{"formula": "SrBa2TeO6", "sg": "R-3, no. 148", "xc": "AFQMC on cohesion (against r2SCAN)", "auxiliary-field quantum Monte Carlo correction to the cohesive energy [eV/atom]": -0.05}
{"formula": "anti-K2NiF4-type Bi2Ca4O", "xc": "AFQMC on cohesion (against r2SCAN+rVV10)", "auxiliary-field quantum Monte Carlo correction to the cohesive energy [eV/atom]": -0.34}
{"formula": "Rb2SnCl6", "sg": "Fm-3m", "xc": "AFQMC on cohesion (against r2SCAN+rVV10)", "auxiliary-field quantum Monte Carlo correction to the cohesive energy [eV/atom]": -0.03}
{"formula": "Pb2BaCl6", "sg": "P-31m, no. 162", "xc": "AFQMC on cohesion (against r2SCAN)", "auxiliary-field quantum Monte Carlo correction to the cohesive energy [eV/atom]": 0.11}
{"formula": "BaSn3S4", "sg": "Pm", "xc": "AFQMC on cohesion (against r2SCAN+rVV10)", "auxiliary-field quantum Monte Carlo correction to the cohesive energy [eV/atom]": -0.10}
{"formula": "BiLiCl4", "sg": "Cmmm, no. 65", "xc": "AFQMC on cohesion (against r2SCAN+rVV10)", "auxiliary-field quantum Monte Carlo correction to the cohesive energy [eV/atom]": -0.02}
{"formula": "Sc2Ba3O5Te", "sg": "P4/mmm, no. 123", "xc": "AFQMC on cohesion (against r2SCAN)", "auxiliary-field quantum Monte Carlo correction to the cohesive energy [eV/atom]": -0.13}
{"formula": "Sn2Mg2AsP3", "sg": "C2, no. 5", "xc": "AFQMC on cohesion (against r2SCAN)", "auxiliary-field quantum Monte Carlo correction to the cohesive energy [eV/atom]": 0.07}
{"formula": "Zn2BaO3", "sg": "Immm, no. 71", "xc": "AFQMC on cohesion (against r2SCAN)", "auxiliary-field quantum Monte Carlo correction to the cohesive energy [eV/atom]": -0.04}
{"formula": "HgMgTe2", "sg": "R3m, no. 160", "xc": "AFQMC on cohesion (against r2SCAN)", "auxiliary-field quantum Monte Carlo correction to the cohesive energy [eV/atom]": 0.07}
{"formula": "rhombohedral BaTiO3", "sg": "R3m", "xc": "AFQMC on cohesion (against r2SCAN)", "auxiliary-field quantum Monte Carlo correction to the cohesive energy [eV/atom]": -0.10}
{"formula": "Al2GeS", "sg": "I-42d, no. 122", "xc": "AFQMC on cohesion (against r2SCAN)", "auxiliary-field quantum Monte Carlo correction to the cohesive energy [eV/atom]": 0.07}
{"formula": "zinc-blende gallium arsenide", "sg": "F-43m, no. 216", "xc": "AFQMC on cohesion (against r2SCAN)", "auxiliary-field quantum Monte Carlo correction to the cohesive energy [eV/atom]": 0.09}
{"formula": "AuSrBaN", "sg": "Cmcm, no. 63", "xc": "AFQMC on cohesion (against r2SCAN)", "auxiliary-field quantum Monte Carlo correction to the cohesive energy [eV/atom]": -0.12}
{"formula": "InCu2BS4", "sg": "I-42m, no. 121", "xc": "AFQMC on cohesion (against r2SCAN)", "auxiliary-field quantum Monte Carlo correction to the cohesive energy [eV/atom]": 0.01}
{"formula": "CuAlGeSe4", "sg": "I-4", "xc": "AFQMC on cohesion (against r2SCAN+rVV10)", "auxiliary-field quantum Monte Carlo correction to the cohesive energy [eV/atom]": -0.11}